DFT (r2SCAN) predicts that the (110) surface of RhCo (I41/amd) (6.4 Å film) has a surface energy γ of 2.34 J m⁻².
DFT (LDA) gives the (100) surface of Mo3IrPt2 (P2/m) (14.6 Å film) (remark: doubtful: it includes the strain energy of another functional's geometry) a surface energy γ of 3.01 J m⁻².
DFT (r2SCAN) predicts that CaLaCo4As4(101) surface (P4/mmm) (thickness t = 14.8 Å) (remark: doubtful) has a surface energy γ of 1.13 J m⁻².
hybrid DFT (HSE06) gives NbWMo2(100) surface (Immm) (thickness t = 9.5 Å) (remark: doubtful: it includes the strain energy of another functional's geometry) a surface energy γ of 3.82 J m⁻².
DFT (PBEsol) gives EuNiSi2(001) surface (Cmcm) (thickness t = 4.0 Å) (remark: not the ground state) a surface energy γ of 1.52 J m⁻².
r2SCAN+D3(BJ)+SOC predicts that ZrTa5Mo6(001) surface (Immm) (thickness t = 20.4 Å) (remark: doubtful: it includes the strain energy of another functional's geometry) has a surface energy γ of 3.36 J m⁻².
DFT (PBEsol) predicts that NaMnSi2O6(110) surface (C2/c) (thickness t = 12.6 Å) has a surface energy γ of 0.70 J m⁻².
mBEEF predicts that the (001) surface of Ba5P4 (Cmce) (8.3 Å film) (remark: doubtful: it includes the strain energy of another functional's geometry) has a surface energy γ of 0.38 J m⁻².
BLYP gives the (100) surface of Ni2SeTe2 (P-1) (10.9 Å film) (remark: doubtful: it includes the strain energy of another functional's geometry) a surface energy γ of 0.07 J m⁻².
PET-OMat-S (machine-learned potential) gives RhNi4Cu4(100) surface (I4/mmm) (thickness t = 7.6 Å) a surface energy γ of 2.01 J m⁻².
DFT (r2SCAN) predicts that AgSn2Bi(001) surface (Cmcm) (thickness t = 4.3 Å) has a surface energy γ of 0.41 J m⁻².
DFT (PBEsol) gives Mg2Cd2S3Te(11-20) surface (P3m1) (thickness t = 4.2 Å) a surface energy γ of 0.34 J m⁻².
r2SCAN+D3(BJ) gives Rb2K2CdP2(11-20) surface (R-3m) (thickness t = 11.6 Å) a surface energy γ of 0.34 J m⁻².
optB88-vdW gives magnesium orthosilicate(010) surface (Fddd) (thickness t = 11.6 Å) (remark: doubtful: it includes the strain energy of another functional's geometry) a surface energy γ of 1.10 J m⁻².
DFT (r2SCAN) predicts that the (110) surface of PdAuAgCu (P4mm) (6.1 Å film) has a surface energy γ of 1.34 J m⁻².
DFT (PBEsol) gives Na2AgAuTe2(11-20) surface (P-6m2) (thickness t = 4.7 Å) a surface energy γ of 0.40 J m⁻².
DFT (r2SCAN) predicts that Zn3SSe2(100) surface (I-4m2) (thickness t = 5.9 Å) has a surface energy γ of 0.49 J m⁻².
PBEsol+SOC gives TiNiAl2(110) surface (P4/mmm) (thickness t = 4.0 Å) a surface energy γ of 1.86 J m⁻².
PET-MAD-S 1.6 (machine-learned potential) gives ordered Cd0.2Zn0.8S(100) surface (Imm2) (thickness t = 5.8 Å) a surface energy γ of 0.54 J m⁻².
PBEsol+D3(BJ) predicts that LiUN2(001) surface (I41/amd) (thickness t = 11.0 Å) (remark: doubtful: it includes the strain energy of another functional's geometry) has a surface energy γ of 1.37 J m⁻².
PET-OMat-S (machine-learned potential) gives Mn3Fe(100) surface (I4/mmm) (thickness t = 7.0 Å) a surface energy γ of 2.67 J m⁻².
hybrid DFT (HSE06) gives RuRh4Al5(110) surface (P4/mmm) (thickness t = 4.2 Å) (remark: doubtful: it includes the strain energy of another functional's geometry) a surface energy γ of 2.41 J m⁻².
PET-OMat-S (machine-learned potential) predicts that D1a MoNi4(101) surface (thickness t = 11.9 Å) has a surface energy γ of 2.75 J m⁻².
DFT (LDA) predicts that dihafnium silicide(100) surface (I4/mcm) (thickness t = 9.8 Å) (remark: doubtful: it includes the strain energy of another functional's geometry) has a surface energy γ of 3.02 J m⁻².